Computed values

When CuTc4Ti5 [P4/mmm] is calculated with r²SCAN, the G is 64 GPa and the modulus of elasticity in tension is 172 GPa.